DFT results

crystal, symmetry, case, theory, remark, result
Zr6Zn2AlIn3, I4mm, -, LDA, -, DOS near EF (about ±0.4 eV) 0.729 states/eV per atom
TaRh5, P-62m, -, r2SCAN, -, formation energy per atom -0.37 eV atom⁻¹
Cd5SSe3Te, R3m, at 2 GPa, r2SCAN, -, volume per atom 28.3 Å³ per atom
C5P4, R3c, at 0.5 GPa, r²SCAN+D3(BJ), without LO-TO splitting, highest-frequency Γ mode without LO–TO splitting 1557 cm⁻¹
Co3NiGeSi3, R3, -, PET-OMat-S (machine-learned potential), -, volume per atom 11.4 Å³ per atom
Nb4Rh4Sn3Sb, P-43m, -1% biaxial strain in the (111) plane, PBEsol, without LO-TO splitting, highest-frequency Γ mode without LO–TO splitting 233 cm⁻¹
Sc2SiS, R-3m, -, WC, -, DOS near EF (about ±0.2 eV) 0.329 states/eV per atom; ⟨vF⟩ 4.240 10⁵ m/s
IrWO5, I4mm, -, r2SCAN, -, total magnetic moment per atom 0.34 μB per atom